[r²SCAN + SOC] Hf2ON2 [P1]: valence spin splitting = 0.00 meV, valence spin splitting coefficient α = 0.10 eV Å, conduction spin splitting = 0.00 meV, conduction spin splitting coefficient α = 0.07 eV Å
[r²SCAN + SOC] C8H18Cl6N10P6 [P-1]: valence spin splitting = 0.00 meV, valence spin splitting coefficient α = 0.00 eV Å, conduction spin splitting = 0.00 meV, conduction spin splitting coefficient α = 0.00 eV Å
[r²SCAN + SOC] Cs2CdTiS4 [Fddd]: valence spin splitting = 0.00 meV, valence spin splitting coefficient α = 0.00 eV Å, conduction spin splitting = 0.00 meV, conduction spin splitting coefficient α = 0.00 eV Å
[r²SCAN + SOC] Ge(IO3)4 [P-1]: valence spin splitting = 0.00 meV, valence spin splitting coefficient α = 0.00 eV Å, conduction spin splitting = 0.00 meV, conduction spin splitting coefficient α = 0.00 eV Å
[r²SCAN + SOC] CsScP2Se7 [C2]: valence spin splitting = 24 meV, valence spin splitting coefficient α = 0.20 eV Å, conduction spin splitting = 8 meV, conduction spin splitting coefficient α = 0.29 eV Å
[r²SCAN + SOC] PS2F [Pnna]: valence spin splitting = 0.00 meV, valence spin splitting coefficient α = 0.00 eV Å, conduction spin splitting = 0.00 meV, conduction spin splitting coefficient α = 0.00 eV Å
[r²SCAN + SOC] Li2Cd3(SeO3)4 [P-1]: valence spin splitting = 0.00 meV, valence spin splitting coefficient α = 0.00 eV Å, conduction spin splitting = 0.00 meV, conduction spin splitting coefficient α = 0.00 eV Å
[r²SCAN + SOC] K2NaTlP2 [Ibam]: valence spin splitting = 0.00 meV, valence spin splitting coefficient α = 0.00 eV Å, conduction spin splitting = 0.00 meV, conduction spin splitting coefficient α = 0.00 eV Å